Computed values

r²SCAN+SOC predicts that Hf substituting for Ti in MgTi3N [#166] (on 1 of 21 sublattice sites) has a DOS within ~0.4 eV of E_F of 0.704 states/eV per atom.
BEEF-vdW predicts that Zn substituting for Al (site 4 of 5) in Ti4CuAl5 [#156] (on 1 of 20 sublattice sites) has a DOS within ~0.4 eV of E_F of 0.809 states/eV per atom.
optPBE-vdW predicts that a neutral Cu antisite on the Sn site in ordered SrCu2Sn0.5Ge1.5 [#115] (40-atom supercell, referenced to the pure elements) (remark: doubtful: it includes the strain energy of another functional's geometry) has a formation energy of 0.21 eV.
DFT-LDA gives the (010) facet of La2Fe2Al2C [#12] (8.4 Å thick film) a DOS within ~0.2 eV of E_F of 0.980 states/eV per atom.